D019 MoCo3, (10-10)-oriented surface, 13.3 Å thick film by RPBE => total magnetic moment per atom 0.36 μB/atom
ordered HfS0.5SeTe0.5 (space group P3m1) by GGA-PBE (remark: doubtful) => density of states N(E) averaged over approximately EF ± 0.4 eV 0.176 states/eV per atom
TlBiSeTe (space group R3m), (11-20)-oriented surface, 4.4 Å thick film by HSE06@PBE => valence band maximum below the vacuum level 5.10 eV
Co5NiCu2 (space group P2/m) by LDA => total magnetic moment per atom 1.01 μB/atom